Compound & Space group & Case & Theory & Remark & Result \\
\hline
AlNiMn & P4/nmm, no. 129 & - & LDA & - & volume 11.0 Å³ per atom \\
BaCaSr$_4$In$_2$O$_2$ & I4/mmm & +3.38% shear strain between [001] and [100] & optB88-vdW & - & density of states within about 0.2 eV of the Fermi level 0.826 states/eV per atom \\
LiSbTe$_{2}$ & P4mm, no. 99 & - & PET-OMat-S+D3(BJ) (machine-learned potential) & - & formation energy -0.43 eV per atom \\
AuKC$_{2}$ & P4/mmm, no. 123 & - & TM & - & volume 22.7 Å³ per atom \\
BiK$_{2}$CsO$_{4}$ & I-42m, no. 121 & at 5 GPa & DD-RSH-CAM & - & calculated smallest direct gap 5.574 eV \\
RhIrBaC$_{2}$ & I-4m2, no. 119 & - & HSE06 & - & volume 15.9 Å³ per atom \\
Au$_{2}$K$_{3}$CsSb$_{2}$ & Pm, no. 6 & - & LDA & doubtful: it includes the strain energy of another functional's geometry & formation energy -0.49 eV per atom \\
LiLaCoCu & C2 & - & HSE06 & - & density of states within about 0.4 eV of the Fermi level 0.350 states/eV per atom \\